Simulation summary

We ran DFT-r2SCAN on NaAgZn2As2 (space group P4/nmm) (no spin) and found that its formation energy is -0.29 eV/atom. We ran DFT-r2SCAN on rock-salt lithium hydride and found that its formation energy is -0.47 eV/atom. When it is measured, the formation enthalpy is -91 kJ/mol (NaCl type, 298 K). When BeLiBN<sub>2</sub> (space group I-4m2) is calculated with DFT-r2SCAN, the formation energy is -0.71 eV/atom. We ran DFT-r2SCAN on rock-salt yttrium(III) nitride (space group Fm-3m) and found that its formation energy is -1.96 eV/atom. In the lab, YN (Fm-3m) shows a formation enthalpy of -301 kJ/mol (298 K). When La<sub>4</sub>N<sub>2</sub>S<sub>3</sub> (space group Pnnm) is calculated with DFT-r2SCAN, the formation energy is -2.21 eV/atom. We ran DFT-r2SCAN on Cr2NiBe2 (space group I4/mmm) and found that its formation energy is -0.09 eV/atom. When BiNiHf (space group F-43m) is calculated with DFT-r2SCAN, the formation energy is -0.23 eV/atom. When PdTeI (space group P4<sub>2</sub>/mmc) is calculated with r2SCAN+rVV10, the formation energy is -0.35 eV/atom. We ran r2SCAN+rVV10 on V<sub>4</sub>Cu<sub>2</sub>O<sub>11</sub> (space group C2/m) and found that its formation energy is -2.16 eV/atom. When sodium europium double molybdate (space group I-4m2) is calculated with DFT-r2SCAN, the formation energy is -2.43 eV/atom. When palladous chloride (space group Immm) is calculated with DFT-PBE, the formation energy is -0.06 eV/atom. In the lab, PdCl2 (phase not stated) shows a formation enthalpy of -199 kJ/mol, or -0.687 eV/atom (298 K). We ran r2SCAN+rVV10 on FeCu<sub>2</sub>RbS<sub>3</sub> (space group Pmm2) and found that its formation energy is -0.66 eV/atom.